{"compound": "an O vacancy with added 2 H near the interface of monoclinic HfO2(001) on amorphous SiO2", "system": "1.5 Å into the monoclinic HfO2 from interface 1", "method": "DFT (r2SCAN)", "remark": "one site in one model; not checked against measurements", "binding energy (positive if bound) relative to 2 separate atoms of interstitial H 4.7 Å into the monoclinic HfO2 (Fermi level at mid-gap of monoclinic HfO2) [eV]": 2.45, "binding energy (positive if bound) relative to 2 separate atoms of interstitial H 4.7 Å into the monoclinic HfO2 (Fermi level at the CBM of monoclinic HfO2) [eV]": 1.84}